Calculated properties

polar orthorhombic (Pca21) HfO$_2$ with Sc on 12.5% of the cation sites and compensating vacancies on 3.12% of the O sites, (001) layer under equibiaxial strain of 0%, one Hf$_{28}$Sc$_4$O$_{62}$ special quasi-random cell, domain-wall-free switching with interchange of spacer and polar sublayers by r²SCAN+rVV10 (remark: this method missed its lab check; real films switch at far lower fields) → theoretical intrinsic coercivity from the steepest slope of the polarization-reversal path, forward 11.5 MV/cm, E$_c$ (intrinsic, max. path slope, backward) 14.2 MV/cm
4H-SiC, H$_{i}$-O$_{C}$ pair, at the k site of the C sublattice, magnetization 1 μB (charge state 0) and 0 μB (charge state -1), metastable geometry in charge state 0 by HSE (remark: one vibration describes it poorly; from an extrapolated curve; such values missed their lab check) → Huang–Rhys factor on the q = -1 potential energy surface, starting from the q = 0 structure 20
wurtzite AlN in P6$_3$mc, hexagonal, Zr$_{Al}$-Ge$_{Al}$ pair, minimum-energy configuration at every charge state by HSE (remark: not checked against measurements) → relaxation volume for q = -1, E$_F$ at the VBM 16.1 Å3, relaxation volume for q = -1, E$_F$ at the CBM 9.1 Å3, strain derivative of the defect formation energy, dE_f/dε, for biaxial tension in the (001) plane, q = -1, E$_F$ at the VBM -403 meV/%, rate of change of the formation energy with uniaxial-stress tensile strain along [100], q = -1, Fermi energy at the valence band edge, lowest value over orientations -145 meV/%, max ∂E$_{form}$/∂ε for [100] uniaxial stress, tension positive, maximum taken over orientations, charge state q = -1, ε$_F$ = VBM -142 meV/%
RhSi in Pnma, orthorhombic, dissolved Ca, chemical-potential range limited by precipitation of the pure elements or by vacancies forming spontaneously, without other compounds as competing phases by PBEsol on r²SCAN geometries (remark: the same calculation in r2SCAN missed its lab check; this route is in doubt) → equilibrium activation energy Q for diffusion via Si vacancies in the Rh-rich limit, measured from its lowest-energy site 2.27 eV, equilibrium activation energy Q for diffusion via Si vacancies in the Si-rich limit, measured from its lowest-energy site 5.22 eV
hydroxylated (101) face of α-cristobalite SiO$_2$ with 4.9 OH nm⁻² present as single silanols, loss peak (mostly the O-H stretch of hydrogen-bonded OH bonded to Si; the lower in wavenumber of 2 such) in the infrared difference spectrum (after less before, reacting groups only, field normal to the surface, 20 cm-1 line width) of the step Hf-O-H* + InMe3 → Hf-O-InMe2* + CH4 (earlier: HfCl4 binds at O-H and loses Cl as HCl, then H2O replaces the grafted group's Cl with OH, releasing HCl (three times)), simulation cell of 1.6 nm² by r²SCAN+rVV10 (remark: not checked against measurements; the product may have lower forms) → magnitude of the negative IR difference peak per cell, as the intensity of one line of equal height 67 km/mol
gas-phase protolysis Nb((CH3)3CN)(N(CH3)2)3 + N2H4 → Nb((CH3)3CN)(N(CH3)2)2(NH2NH) + HN(CH3)2 by transition-state theory with Eckart tunneling on ωB97M-V//ωB97X-D3(BJ) (remark: this method missed its lab check on rates) → base-10 logarithm of the limiting high-pressure rate constant k$_∞$ in cm³ molecule⁻¹ s⁻¹ at 100 °C -17.1, base-10 logarithm of the limiting high-pressure rate constant k$_∞$ in cm³ molecule⁻¹ s⁻¹ at 200 °C -16.7, base-10 logarithm of the limiting high-pressure rate constant k$_∞$ in cm³ molecule⁻¹ s⁻¹ at 300 °C -16.5, base-10 logarithm of the limiting high-pressure rate constant k$_∞$ in cm³ molecule⁻¹ s⁻¹ at 400 °C -16.2
MoO2(acac)2 adsorbed on Mo(321) precovered with 5.4 CO per nm², 1.67 nm² cell, acac: acetylacetonate by rev-vdW-DF2 → minimum Mo-Mo bond length between adsorbate and surface 2.66 angstrom, nearest surface Mo distance from adsorbate O 1.99 angstrom, nearest surface Mo distance from adsorbate C 2.20 angstrom, nearest surface Mo distance from adsorbate H 2.03 angstrom, longest C-C bond length in the adsorbate 1.53 angstrom, longest Mo-O bond length in the adsorbate 2.13 angstrom
Si(100)-(2×1), with one H on each dimer atom, reaction Si-H* + Si(NMe2)4 → Si-Si(NMe2)3* + HNMe2 (ligand exchange on a hydrogen-ended surface), 1.18 nm² cell by HSE06-D3(BJ)//r²SCAN+rVV10 with a ωB97M-V cluster correction (remark: not checked against measurements) → ΔE$_{ads}$ of the pre-reaction complex (negative when bound) -0.67 eV, reaction energy after byproduct desorption, relative to the separated reactants 0.08 eV, relative energy of the adsorbed product state before desorption (separated reactants = 0) -0.33 eV, energy change on desorption of the product molecule (adsorbed → gas) 0.40 eV
layered hexagonal AlN co-doped with 37.5 cat% Mg and 12.5 cat% W, held flat, unstressed, disorder represented by a single Al$_{24}$Mg$_{18}$W$_6$N$_{48}$ quasirandom cell by GGA-PBEsol (remark: not checked against measurements; a structure wasn't relaxed in its final electronic state; a structure has almost no gap, so the k-mesh may be too coarse; sensitive to the k-mesh or electronic state) → E − E$_{wz}$ -4.3 meV per formula unit
TiC in Fm$\bar{3}$m, cubic, Cl trapped at a vacancy of C, Cl coordination: 6 Ti + 12 C, vacancy E$_f$ included, Cl ref.: HCl with H$_2$ evolved, C ref.: pure element by r²SCAN+rVV10 on rescaled r²SCAN geometries (remark: not checked against measurements) → E$_{sol}$ (no ZPE) 1.19 eV, solution energy including r2SCAN zero-point energy 1.21 eV
a Si vacancy near the interface of pseudomorphic Si0.5Ge0.5 on Si(001), 4.8 Å into the Si from interface 1, at a site bonded to 4 Si by HISS (remark: one site in one model; one charge is only metastable; the same calculation in HSE06 missed its lab check) → Fermi level position above the Si$_{0.5}$Ge$_{0.5}$ VBM where the stable charge state changes between +1 and 0 -0.05 eV
Al$_2$O$_3$/4H-SiC(0001) interface with one nearby C atom replaced by Si, Al$_2$O$_3$ on C-face 4H-SiC(000$\bar{1}$), interface 2, 5.8 Å deep in the 4H-SiC, site with 4 Si neighbours by r²SCAN (remark: one site in one model; the same calculation in HSE06 missed its lab check) → position of the +1/0 charge transition level relative to the valence-band maximum of 4H-SiC 0.11 eV
a-In-Ga-O (cation ratio In:Ga = 1:5), Ga atom (bonded to 4 O; 3.39 Å from the defect) at an O vacancy holding one H (charge +1; as H on metal; the missing O was bonded to 1 In and 2 Ga; nearest metals Ga at 1.8 Å, In at 2.3 Å, Ga at 3.0 Å, Ga at 3.6 Å and Ga at 3.7 Å) by r²SCAN (remark: such values missed their lab check; a learned potential made the glass; includes a lasting rearrangement of the glass) → ⁷¹Ga quadrupole coupling C_Q (eQV_zz/h) -18.1 MHz, η$_Q$ 0.57
alpha-quartz GeO$_2$ in P3$_1$21, trigonal, Si$_{Ge}$-Al$_{Ge}$ pair, charge 0, spin 1/2, about C1 symmetry, nucleus: Ge with 4 O at 1.72 to 1.82 Å, 1.82 Å from the atom with the most spin by HSE (remark: HSE06, which gave the structure, may spread the hole too far) → C$_Q$(⁷³Ge) -37.7 MHz, quadrupolar asymmetry parameter η$_Q$ 0.35, integrated spin magnetization in the atom's Voronoi volume -0.008 electrons, site-projected net spin of s character (PAW sphere) -0.005 electrons, spin-up minus spin-down p occupation in the atom's PAW sphere -0.013 electrons, d-projected spin magnetization within the atom's PAW sphere 0.003 electrons
gaseous ZrCl2(NMe2), name: dichloro(dimethylamido)zirconium by G0W0@ωB97X-D3(BJ)//ωB97X-D3(BJ) (remark: not checked against measurements) → E$_B$ of occupied level 1 (numbered from the HOMO, degenerate levels grouped) 7.0 eV, E$_B$ of occupied level 2 (numbered from the HOMO, degenerate levels grouped) 9.4 eV, E$_B$ of occupied level 3 (numbered from the HOMO, degenerate levels grouped) 11.4 eV, E$_B$ of occupied level 4 (numbered from the HOMO, degenerate levels grouped) 11.6 eV, E$_B$ of occupied level 5 (numbered from the HOMO, degenerate levels grouped) 11.9 eV, E$_B$ of occupied level 6 (numbered from the HOMO, degenerate levels grouped) 12.3 eV
Ir(CH$_2$CH)_ads → Ir_ads + CH$_2$CH_ads on iridium (100) by rev-vdW-DF2 → r(Ir···C) of the scissile bond in the transition structure 2.46 angstrom, rigid-slab imaginary frequency at the first-order saddle point, given as a positive number 237 cm^-1, q$_{Bader}$(ads) at the TS -0.31 e, ZPE correction to the forward barrier -0.09 eV
monoclinic HfO2 in P21/c, Ba on Hf's site next to interstitial H, net spin 1 μB at charge 0 and 0 μB at charge -1, in a metastable form at charge -1 by HSE (remark: one charge is never the lowest (negative U); the host also self-traps holes; such barriers missed their lab check, and real ones can be far lower) → hole capture barrier from Marcus theory (initial charge state -1) 0.00 eV
Ta4N5 in I4/m, interstitial B, most stable site, B next to 3 N, B taken from α-rhombohedral B by r²SCAN (remark: not checked against measurements) → E$_{sol}$ (no ZPE) 2.93 eV
a-Ga-Zn-O (cation ratio Ga:Zn = 1:1), O atom (bonded to 2 Ga and 2 Zn; 2.79 Å from the defect) at interstitial H (charge -1; as H on metal; nearest metals Zn at 1.6 Å, Zn at 1.7 Å, Ga at 2.8 Å, Ga at 3.3 Å and Zn at 3.4 Å) by HSE06 on r²SCAN geometries (remark: such values missed their lab check; a learned potential made the glass; usually not the lowest form at this charge; includes a lasting rearrangement of the glass) → C_Q(¹⁷O) 1.97 MHz
polar orthorhombic (Pca21) HfO2 with Y on 12.5% of the cation sites and Mo on 6.25% of the cation sites, stress-free, one quasi-random Hf26Y4Mo2O64 cell by HSE (remark: not checked against measurements) → calculated energy gap (counting any defect levels) 3.29 eV
amorphous multicomponent oxide with In, Ga and Zn cations in a mole ratio of 2:1:3, In atom (bonded to 6 O; 2.86 Å from the defect) at interstitial H (charge -1; as a hydroxyl; nearest metals In at 2.3 Å, In at 2.5 Å, Zn at 2.5 Å, Zn at 2.6 Å and Zn at 2.7 Å) by LAK on r²SCAN geometries (remark: such values missed their lab check, which had only other elements; a learned potential made the glass; metals trap two of the electrons, and in HSE06 such forms are almost never as stable as charge +1) → ¹¹⁵In quadrupole coupling C_Q (eQV_zz/h) 135 MHz
pristine (0001) facet of Re, ordered monolayer of the thiol C4H10S (R-SH → RS* + ½ H2, R = butyl), 2-molecule cell, 4.36 molecules/nm² by rev-vdW-DF2 (remark: this kind of calculation missed its lab check; such changes were mostly too negative) → work function shift ΔΦ on coating -1.76 eV
polar orthorhombic (Pca21) HfO$_2$ with Pr on 12.5% of the cation sites and compensating vacancies on 3.12% of the O sites, σ = 0, Hf$_{28}$Pr$_4$O$_{62}$ SQS (one configuration), homogeneous P reversal through Pbcm, O anions traversing the metal planes by HSE06 on r²SCAN+rVV10 geometries (remark: not checked against measurements; the polar phase is strongly distorted; includes an atom's hop to another site) → ferroelectric switching barrier 211.7 meV per formula unit
Pb2ZrTiO6 in R3m, Ru on Zr's site by r²SCAN → net atomic charge of Ru from Bader analysis, defect charge state -2 1.25 e, net atomic charge of Ru from Bader analysis, defect charge state -4 0.66 e